Task: estimate the transition-state theory on r2SCAN+rVV10 result for the reaction C6H6N* + H* → aniline at a full inhibitor layer of aniline (bound by aniline + OH* → C6H6N* + H2O; 4.3 per nm²) on amorphous InGaZnO4 film surface with an areal OH density of 6.9/nm² (surface cell area 1.16 nm²) (remark: this method missed its lab check on layers' densities and losses; one patch of a glass that a learned potential made; the slab has a lower form).
Answer: Arrhenius activation energy of the forward reaction (250 °C) 1.41 eV, log10 of the prefactor of the forward reaction in s⁻¹ (250 °C) 13.4, log10 of the rate constant of the forward reaction in s⁻¹ (250 °C) -0.2, log10 of the reverse rate constant in s⁻¹ (250 °C) 4.4, Arrhenius activation energy of desorption of the gaseous product (250 °C) 0.77 eV and log10 of the prefactor of desorption of the gaseous product in s⁻¹ (250 °C) 18.1

Task: estimate the r2SCAN result for Ge (Fd-3m) (in uniaxial strain normal to (100), lateral lattice held).
Answer: strain energy (at 18% tensile strain) 233.2 meV/atom, strain energy (at 21% tensile strain) 302.5 meV/atom, strain energy (at 24% tensile strain) 375.8 meV/atom, strain energy (at 27% tensile strain) 452.6 meV/atom, strain energy (at 30% tensile strain) 531.1 meV/atom and strain energy (at 33% tensile strain) 609.7 meV/atom

Q: What does r2SCAN give for a Ga monovacancy (V(Ga)) in beta-Ga2O3 (C2/m) (Ga site, CN = 4 (O), d_avg = 1.84 Å, M = 2 μB (q = -1), 1 μB (q = -2), metastable at q = -1) (remark: one charge is never the lowest (negative U); from an extrapolated curve; such values missed their lab check)?
A: The relaxation energy (charge -1, from the geometry of charge -2) is 0.61 eV and the Huang Rhys factor (charge -1, from the geometry of charge -2) is 14.

Q: What does rev-vdW-DF2 on r2SCAN+rVV10 geometries give for the reaction Al-O + NH3 → Al-NH2 + H-O of one molecule with one Al-O bond in amorphous Zr2Al2O7 (lowest found in a search over such bonds) (remark: barely checked against measurements; a learned potential made the glass; probably about 0.2 eV too low, to judge by coupled cluster on molecules; the search is unsure in glasses with a metal; the attacked bond doesn't fully break)?
A: The transition-state energy (relative to the free gas and the empty glass) is 1.17 eV.

Task: estimate the r2SCAN + dilute-defect thermodynamics result for a Mo-on-Al antisite (Mo(Al)) in Mo3Al intermetallic (Pm-3n) (remark: not checked against measurements).
Answer: effective (Arrhenius) formation energy at 300 °C (stoichiometric crystal) 1.36 eV, effective (Arrhenius) formation energy at 300 °C (0.2 at.% excess Al) 2.73 eV and effective (Arrhenius) formation energy at 300 °C (0.2 at.% excess Mo) 0.00 eV

Q: What does harmonic transition-state theory on r2SCAN+rVV10//rev-vdW-DF2 give for the reaction Ti(CH3)* + H* → Ti* + CH4* on Si-terminated C49-TiSi2(021) (axes a < c < b) (remark: the same calculation in rev-vdW-DF2 missed its lab check on barriers; the saddle is only one stage's, and another may be higher; DFT didn't follow the whole path)?
A: The log10 of the forward rate constant in s⁻¹ (200 °C, per site at unit coverages) is 3.1, the log10 of the forward rate constant in s⁻¹ (300 °C, per site at unit coverages) is 5.1, the log10 of the forward rate constant in s⁻¹ (400 °C, per site at unit coverages) is 6.4 and the log10 of the backward rate constant in s⁻¹ (300 °C, per site at unit coverages) is 6.1.

Q: What does rev-vdW-DF2 give for Mn in place of one Mo atom 4.0 Å below the stepped Mo(321) surface?
A: The height of Mn above the clean surface's top atoms is -4.02 Å, the displacement of Mn from the lattice site is 0.02 Å, the distance from Mn to the nearest Mo is 2.70 Å, the Bader charge of Mn is 0.04 e and the largest displacement of a host atom is 0.06 Å.

Q: What does HSE06-D3(BJ)//r2SCAN+rVV10 with a CCSD(T) cluster correction give for the etch step (*N)2(*NH)Si(OH) + HF(g) + H2O(g) → (*N)2(*NH)SiF + H2O(g) + H2O(g) (HF replacing OH, with H2O as the proton's relay) on NH2/NH-terminated β-Si3N4(0001) (6.0 NH2/nm², 6.0 NH/nm²) (cell area 1.50 nm²) (remark: r2SCAN+rVV10 missed its lab check on barriers; a higher saddle may lie on the way)?
A: The activation barrier (from the adsorbed state) is 1.84 eV, the transition-state energy (relative to the separated reactants) is 0.69 eV and the reverse barrier (from the adsorbed products) is 1.85 eV.

Q: What does r2SCAN give for bcc W(110) with a single Ti adatom per supercell (lateral cell area of 114 Å²) (remark: not checked against measurements; a lower electronic state was found but not used)?
A: The fraction of reflected electrons that keep their in-plane wavevector is 0.60 and the fraction of electrons reflected into another band is 0.25.

Task: estimate the r2SCAN result for interstitial O in amorphous Ga-Zn oxide (Ga:Zn = 2:1) (at a site where it rests at charge 0 as a peroxide ion, with O bonded to Ga at 1.86 Å, Ga at 1.92 Å, and O bonded to Ga at 2.04 Å, Zn at 2.11 Å, Fermi level at the conduction band minimum, against ½O2) (remark: a learned potential made the glass; not checked against measurements, and a related check on crystals missed; one site in one model).
Answer: formation energy (charge 0) 0.98 eV and formation energy (charge -2) -2.12 eV

Task: estimate the PBEsol result for LuNi4P2 (lutetium nickel phosphide) (P42/mnm) (at the r2SCAN equilibrium geometry).
Answer: ballistic conductance per area (across the (001) plane) 0.536 ×10¹⁵ S/m², ballistic conductance per area (across the (100) plane) 0.386 ×10¹⁵ S/m², ballistic conductance per area (across the (110) plane) 0.406 ×10¹⁵ S/m², ballistic conductance per area (across the (101) plane) 0.515 ×10¹⁵ S/m² and ballistic conductance per area (across the (111) plane) 0.499 ×10¹⁵ S/m²

Q: What does HSE06 give for an O vacancy holding two H in amorphous In-Ga oxide (In:Ga = 1:2) (remark: a learned potential made the glass; not checked against measurements)?
A: The standard deviation over sites of the reaction energy per H of filling the vacancy from H2 gas (charge 0 when empty and 0 when filled, Fermi level at the conduction band minimum) is 0.14 eV and the standard deviation over sites of the reaction energy per H of filling the vacancy from H2 gas (charge +2 when empty and 0 when filled, Fermi level at the conduction band minimum) is 0.50 eV.

Task: estimate the PBEsol ΔSCF on r2SCAN geometries result for the Sn-O pair (Sn(Hf)–O(i)) in monoclinic HfO2 (P21/c) (charge +2, atom: O with 2 O at 1.46 to 1.51 Å and 2 Hf at 2.26 to 2.60 Å, part of the defect) (remark: such values missed their lab check; less sure, as charge may have moved towards the hole).
Answer: core-level O 1s binding-energy shift (relative to the mean over O's sites in the perfect crystal) 5.17 eV

Task: estimate the scalar-relativistic Hartree-Fock result for an isolated pair of neutral P and Ca atoms (lowest electronic state found, head-on collision, by centre-of-mass energy) (remark: not checked against measurements).
Answer: distance of closest approach (at 1000 eV) 0.442 Å and distance of closest approach (at 3000 eV) 0.2828 Å

Task: estimate the r2SCAN+rVV10 result for the reaction O-H* + SiH3(NiPr2) → O-SiH3* + HNiPr2 (first ligand exchange) on amorphous SiO2 with 4.1 OH per nm² (1.45 nm² cell) (remark: one patch of a glass that a learned potential made; the reference surface relaxed to a lower form).
Answer: zero-point correction to the activation barrier (from the adsorbed state) 0.09 eV, zero-point correction to the transition-state energy (relative to the separated reactants) 0.09 eV, zero-point correction to the adsorption energy before reaction 0.00 eV and zero-point correction to the reaction energy (from the separated reactants to the separated products) 0.04 eV

Q: What does ωB97M(2)//PBE0-D3(BJ) give for the gas-phase reaction MoCl4(thf)2 + SiH4 → MoHCl3(thf)2 + SiH3Cl (thf: tetrahydrofuran) (remark: not checked against measurements)?
A: The reaction enthalpy at 298 K is 45.3 kJ/mol.

Task: estimate the transition-state theory on r2SCAN+rVV10 with PBEsol's prefactor result for a single Rh adatom at an Ta-substituted A-type step of Rh(111), with every second edge atom replaced by Ta (remark: this method missed its lab check on barriers; the slab's magnetism may be an artefact; the added element's arrangement is assumed).
Answer: rate per path of descending the step by a hop (25 °C) 200 s⁻¹, rate per path of descending the step by a hop (100 °C) 21000 s⁻¹, rate per path of descending the step by a hop (250 °C) 4.4e+06 s⁻¹ and rate per path of descending the step by a hop (400 °C) 8.4e+07 s⁻¹

Task: estimate the r2SCAN + Landauer transport result for the Ti-terminated rock-salt TiN(111) / Al-terminated θ-CuAl2(110) junction (bottom-up sequence, lattice matching 19:7 (surface cells), largest strain 1.4%, in-plane rotation of close-packed rows 10° per successive crystal) (remark: this method missed its lab check on sharp joins of pure metals; an idealized interface; may not be converged).
Answer: specific resistance 2.18 fΩ m², mean electron reflection probability (incident from the lower TiN) 75.6 %, mean electron reflection probability (incident from the upper CuAl2) 64.7 % and Landauer conductance per area 0.3212 ×10¹⁵ S/m²

Task: estimate the r2SCAN with semicore states result for an O atom (bonded to 3 In and 1 Zn at 2.07 to 2.24 Å) in a-InGaZnO (In:Ga:Zn = 5:1:3) (melt-quench model no. 3, without defects) (remark: such values missed their lab check; a learned potential made the glass).
Answer: quadrupole coupling C_Q of ¹⁷O -0.96 MHz

Task: estimate the HSE06 on r2SCAN+rVV10 geometries result for wurtzite GaN with Sc on an Ga site paired with a vacant N site at the 180° domain wall on (10-10) (IDB* (zigzag) domain wall, defect charge +1, positions (0.333, 0.667, 0) and (0.333, 0.667, -0.5) in units of the non-polar parent lattice vectors, 99 Å² of wall per defect) (remark: not checked against measurements; uncorrected for its images' field, which can attract the wall).
Answer: binding energy to the wall (positive if they attract) 0.417 eV and size of its energy difference between the two domains 0.007 eV

Q: What does optB88-vdW//rev-vdW-DF2 give for the (100) facet of CoSi (cobalt silicide) (P213) (outer planes as cut: Si/Co/Co/Si at depths of 0.0/0.1/1.3/1.4 Å) (remark: not checked against measurements)?
A: The work function is 4.88 eV.
In the lab, CoSi (P213) shows a work function of 4.87 eV (polycrystal).

Task: estimate the rev-vdW-DF2 result for adsorbed GeCl4 on bare Ir(111) (adsorbed without dissociation, 0.98/nm²) (remark: the same calculation in r2SCAN+rVV10 missed its lab check; partly dissociated, with a bond stretched by over 18%; at best metastable, as a reacted form is lower in r2SCAN+rVV10).
Answer: adsorption energy (negative if bound) -2.20 eV

Q: What does rev-vdW-DF2//r2SCAN+rVV10 give for the reaction Hf* + 4 F* + Hacnac(g) → Hf vacancy + HfF3(acnac)(g) + HF(g) (acnac = 4-iminopent-2-en-2-olate) at a top Hf atom (originally bonded to 6 F) on HfF4(100) (1.52 nm² supercell) (remark: r2SCAN+rVV10 missed its lab check on which materials etch)?
A: The overall reaction energy per atom removed is 2.55 eV.

Q: What does PBEsol on HSE06 geometries give for a Ti interstitial defect (Ti(i)) in alpha-GaN (charge +3, spin 1/2, about Cs symmetry, nucleus: Ti with 6 N at 1.83 to 2.68 Å and 5 Ga at 2.46 to 2.58 Å, part of the defect and with the most spin) (remark: transition-metal guests' couplings missed their lab check; the orbital term is left out, and may be large)?
A: The axial ⁴⁷Ti hyperfine coupling b (A∥ = a + 2b) is 12.5 MHz.